Computed values

1. hydroxylated α-Al$_2$O$_3$(1-102) with 4.1 terminal and 4.1 bridging OH per nm², etch step *Al + *OH + HF(g) + NH3(g) → *Al-F + H2O(g) + NH3(g) (HF turning OH into H2O, with NH3 as the proton's relay), 1.22 nm² supercell: rev-vdW-DF2//r²SCAN+rVV10 (remark: not checked against measurements) energy change on co-adsorbing the two unreacted molecules (negative means bound) -2.34 eV, energy of reaction for infinitely separated reactants and products -0.21 eV, reaction energy E$_{rxn}$ (separated reactants to separated products, best of the sites sampled) -0.51 eV, ΔE$_{rxn}$ from isolated reactants to adsorbed products (before desorption) -2.75 eV
2. antiparallel bilayer of MoGe2N4 midway between AbBcBbA BaAcAaB and AbBcBbA CbBaBbC stacking, site order: bottom to top, uppercase = anion: LDA (remark: not checked against measurements) ΔE relative to AbBcBbA BaAcAaB stacking 39.00 meV per unit cell, interlayer distance between facing atomic planes 2.973 Å